Computed values

Q: What does r²SCAN+rVV10//rev-vdW-DF2 give for Ir(cyclo[CH2CH2CHCHCH2CHCHCH])(MeCp) adsorbed on Ir(100) (remark: the same calculation in rev-vdW-DF2 missed its lab check; an adsorbate's ring lies on the surface, and has nearly left its metal; close to its periodic image, so may depend on the cell's size)?
A: The formation energy (against Ir(s), CH4(g) and H2(g)) is 11.34 eV.

Task: estimate the HISS result for Hf replacing Si near the interface of HfO2 on Si(001) (1.3 Å into the Si from interface 2, the lower (001) face of Si against HfO2, at a site bonded to 4 Si, Fermi level at the VBM of Si, against hcp Hf and Si) (remark: one site in one model; includes a wider rearrangement of the stack; not converged with the cell's size; its depth differs with its charge; a hybrid's energy for a metal is a doubtful reference; not checked against measurements).
Answer: formation energy (charge +2) 0.69 eV

Q: What does r²SCAN+rVV10//rev-vdW-DF2 give for CH2CN on the Al-terminated (100) surface of NiAl (remark: the same calculation in rev-vdW-DF2 missed its lab check)?
A: The formation energy (against CH4(g), NH3(g) and H2(g)) is 1.48 eV.

Task: estimate the optB88-vdW//rev-vdW-DF2 result for Al(CH3)Br/D0_23-ZrAl3(110) (Al-terminated) (remark: the same calculation in rev-vdW-DF2 missed its lab check).
Answer: formation energy (against Al(s), HBr(g), CH4(g) and H2(g)) -1.83 eV

Q: What does HSE06 give for a-La2O3/a-SiO2 interface with a nearby oxygen vacancy (4.6 Å from interface 2 in a-SiO2, coordinated by 2 Si, EF at the a-La2O3 VBM, chemical potential referenced to O2 molecules) (remark: one site in one model; the defect moves or rebonds away from this site; not converged with the cell's size; an unsure charge correction; not checked against measurements)?
A: The formation energy (charge +2) is -1.90 eV.

Task: estimate the r²SCAN+rVV10//rev-vdW-DF2 result for adsorbed W(C2H4)Cl5 on W(110) (remark: the same calculation in rev-vdW-DF2 missed its lab check; some starts fell apart, so it may be short-lived).
Answer: formation energy (against W(s), CH4(g), HCl(g) and H2(g)) -2.67 eV

Task: estimate the HISS result for Ga at the As site near the cation-terminated In0.5Ga0.5As(001) interface with Al2O3 on top (4.7 Å into the In0.5Ga0.5As from interface 2, the lower cation-terminated (001) face of In0.5Ga0.5As against Al2O3, at a site bonded to 2 Ga + 2 In, Fermi level at the VBM of In0.5Ga0.5As, against α-Ga and grey As) (remark: one site in one model; not converged with the cell's size; a hybrid's energy for a metal is a doubtful reference; not checked against measurements).
Answer: formation energy (charge +2) 2.47 eV and formation energy (charge 0) 2.40 eV

Q: What does r2SCAN give for an O vacancy near the interface of amorphous Al2O3 on ZnO(11-20) (2.3 Å into the amorphous Al2O3 from interface 2, at a site bonded to 3 Al, Fermi level at the VBM of ZnO, against O2 molecules) (remark: one site in one model; a nearby site is lower; a lower state of another sort isn't counted; not converged with the cell's size; a lower structure may be missing; not checked against measurements)?
A: The formation energy (charge +2) is 3.31 eV.